Computed values

| Formula | Space group | Functional | Volume [Å³/atom] |
|---|---|---|---|
| GeSi₈ | F4̄3m | DFT-HSE06 | 20.4 |